At the HSE level, a Br dopant on a Se site in indium selenide InSe3 [P1, #1] (site 1a at 0.56 0.9 0.86) shows a (+1/−1) level relative to the valence band maximum of 1.05 eV and a (+1/−1) level's depth below the conduction band minimum of 0.35 eV.
According to r2SCAN+U+rVV10, CrO(PO4) [P4/n] has a net magnetic moment μ of 0.1 μB/atom.